PET-OMAD-S (machine-learned potential) predicts that rhombohedral ordered Sn0.125Ge0.625Si0.25 [No. 160] ((0001) plane strained biaxially by -1.5%) has an energy relative to the unstrained cell of 4.704 meV/atom and a mean in-plane stress, positive in tension of -2.197 GPa.
DFT-PBE gives trigonal ordered Mg0.5Zn0.5O [No. 156] (+2% axial strain along [0001] at fixed cross-section) an energy relative to the unstrained cell of 2.308 meV/atom and a uniaxial stress, positive in tension of 2.950 GPa.
Tersoff (force field) predicts that 24R-SiC [R3m] (+1.5% biaxial strain in the (0001) plane, other dimensions held) has an energy relative to the unstrained cell of 8.469 meV/atom and a mean in-plane stress, positive in tension of 8.680 GPa.
PET-OMAD-S (machine-learned potential) gives W2Mo3 [C2/m] (-1% uniaxial strain along [001]) an energy relative to the unstrained cell of 1.205 meV/atom and a uniaxial stress, positive in tension of -2.604 GPa.
PET-MAD-S 1.6 (machine-learned potential) predicts that trigonal ordered Ga0.5Al0.5N [No. 156] ((10-10)-plane biaxial strain: -2.4%, cell clamped out of plane) has an energy relative to the unstrained cell of 19.02 meV/atom and a mean in-plane stress, positive in tension of -12.29 GPa.
DFT (r2SCAN) gives orthorhombic Sn2Co3Mn3 [No. 38] ((001) plane strained biaxially by -2%) (remark: doubtful) an energy relative to the unstrained cell of 7.298 meV/atom and a mean in-plane stress, positive in tension of -4.050 GPa.
DFT-PBE gives rhombohedral ordered PbTe0.5S0.5 [No. 166] ((0001) plane strained biaxially by +3%) an energy relative to the unstrained cell of 11.13 meV/atom and a mean in-plane stress, positive in tension of 1.890 GPa.
EAM (force field) predicts that trigonal CuPt2Co5 [No. 156] ((0001)-plane biaxial strain: +1.5%, cell clamped out of plane) has an energy relative to the unstrained cell of 6.888 meV/atom and a mean in-plane stress, positive in tension of 5.954 GPa.